Computed values

With MACE-MPA-0+D3(BJ) (machine-learned potential), we obtain for rhombohedral Cd4Se4TeZn [R3m] a cell volume per atom of 29 Å³ per atom.